Calculated properties

Crystal  Space group  System  Functional  net spin moment [μ_B/atom]
HfU₃N₄  Pm-3m  -  HSE06  0.46
BaCoAuP  P4/nmm  (100)-oriented surface, 5.7 Å thick film  r2SCAN  0.06
MnIr₅  Cmmm  (010)-oriented surface, 5.7 Å thick film  PBEsol  0.30
Ni₂Co₄PdPt  Pm  -  PBEsol  1.08